Compound  Space group  System  Theory  Remark  Result  expt.
Ba2Ge3SiO10  Pc  -  HSE06  -  electron Fermi-surface complexity factor calculated with the HSE06 hybrid functional 1; m$_e$* (HSE06, lightest direction) 0.49 m_e; HSE06 conduction-band effective mass in the heavy-mass direction 0.69 m_e; smallest HSE06 direct gap between the first and second conduction bands near the band edge 0.86 eV; assured electron complexity factor (HSE06) 1; assured m*$_{DOS}$,e (HSE06) 0.53 m_e  -
NaPtCu  Imma  (101) face  RPBE  -  ΔE_H (RPBE) -0.34 eV; RPBE adsorption energy of OH -0.77 eV; RPBE adsorption energy of H relative to that of OH 0.43 eV  -
CsLa$_2$AgSe$_4$  C2/m  -  r²SCAN+rVV10  -  modulus of rigidity (G) 21 GPa; modulus of elasticity 53 GPa  -
Cs$_4$Rb$_{10}$Si$_4$Te$_3$F$_{24}$  R$\bar{3}$m  -  HSE06  -  calculated E$_{gap}$ 2.95 eV  -
LuBiO2  R-3m  -  PBEsol  -  magnetization M 0.00 Bohr magnetons per atom  -
K$_2$(SH)(SeH)  Pm  -  HSE06  -  formation energy -0.81 eV atom⁻¹  -
Ni$_{15}$InAlSi$_7$O$_{32}$  Cm  -  r²SCAN+U  -  average volume per atom 9.6 A^3/atom  -
scheelite-type KRuO$_4$  -  -  r²SCAN  -  modulus of rigidity (G) 12 GPa; modulus of elasticity 32 GPa  -
KZr$_2$Se$_4$  Pnma  -  r²SCAN+rVV10  -  particle elongation (Gibbs–Wulff construction) 1.2; flatness of the Wulff polyhedron 1.1; Wulff area fraction of the main facet family 36 %; mean specific surface energy of the Wulff polyhedron 0.57 J/m²; nanoparticle formation energy (size 5 nm) -1.480 eV atom⁻¹; equilibrium crystal shape (ECS) sphericity Ψ 0.91  -
P-Cu$_2$WS$_4$  -  -  r²SCAN  -  formation energy with respect to competing phases 10 meV per atom  -
CuCd2GaS4  I-42m  -  r²SCAN  -  magnetization M 0.00 Bohr magnetons per atom  -
Sb4SiTe7  P-3m1  -  r²SCAN+D4  -  magnetization M 0.00 Bohr magnetons per atom  -
HfZrC2  I41/amd  -  r²SCAN  -  bulk modulus B 238 GPa  -
NbO$_2$  I4$_1$/amd  -  r²SCAN  -  calculated E$_{gap}$ 0.00 eV  NbO2 (I41/a): band gap = 0.88 eV
Nb$_3$V$_5$O$_{20}$  P4  -  r²SCAN+rVV10  -  average volume per atom 12.5 A^3/atom  -
GaAlO$_3$  R$\bar{3}$  -  r²SCAN  -  magnetization M 0.00 Bohr magnetons per atom  -
BeThN$_2$  P2$_1$/c  -  r²SCAN  -  formation energy -1.48 eV atom⁻¹  -
Zr$_4$Pt$_5$Sn$_4$  P$\bar{4}$3m  (100) face  r²SCAN  -  workfunction 4.08 eV  -
Ba$_6$Ti$_3$Te$_2$O$_{18}$  Cm  -  HSE06  -  calculated min. direct gap 3.76 eV  -
Ag2Mg3Cd2I12  P2/m  (011) surface  r²SCAN  perhaps lowered by a distortion  surface formation energy 0.09 J/m²  -
Ca$_2$CdZnAs$_2$S  R3m  -  r²SCAN+rVV10  -  formation energy -1.22 eV atom⁻¹  -
Ba$_{16}$Sr$_{16}$Mg$_{15}$SiP$_{32}$  Cm  -  LAK  -  magnetization M 0.00 Bohr magnetons per atom  -
RhV7S14  P-3  -  r²SCAN  the magnetic order is undecided  largest atomic magnetic moment 1.32 Bohr magnetons; J$_s$ 0.20 T; energy by which FM order is favored over the best competing order -11 meV per magnetic atom  -
HfNb$_4$O$_8$  P6$_3$/mmc  -  r²SCAN  no self-trapped carrier was found  stabilization energy due to electron self-trapping 0.00 eV  -